Calculations on the Si_Al defect in CuAl (space group C2/m) (Al(4i) site with d_NN = 2.43 Å (to Cu), cell angle β = 125°) with RPBE (remark: not checked against measurements) yield a ΔE_f relative to the most stable Si site (Cu-rich limit set by E_f = 0 for a native defect) of 0.10 eV, a ΔE_f relative to the most stable Si site (Al-rich limit set by E_f = 0 for a native defect) of 0.27 eV and a defect formation energy relative to the lowest-energy Si site, with chemical potentials halfway between their extremes of 0.10 eV.

With r²SCAN, we obtain for the Si_Nb defect in Al3Nb (space group I4/mmm) (D0_22 structure) (remark: not checked against measurements) a ΔE_f relative to the most stable Si site (Al-rich limit set by E_f = 0 for a native defect) of 1.15 eV, a ΔE_f relative to the most stable Si site (Nb-rich limit set by E_f = 0 for a native defect) of 5.52 eV and a defect formation energy relative to the lowest-energy Si site, with chemical potentials halfway between their extremes of 3.33 eV.

Calculations on the Si_Al defect in Al3Zr (space group I4/mmm) (Al(4d) site in the D0_23 phase) with RPBE (remark: not checked against measurements) yield a ΔE_f relative to the most stable Si site (Al-rich limit set by E_f = 0 for a native defect) of 0.20 eV, a ΔE_f relative to the most stable Si site (Zr-rich limit set by E_f = 0 for a native defect) of 0.20 eV and a defect formation energy relative to the lowest-energy Si site, with chemical potentials halfway between their extremes of 0.20 eV.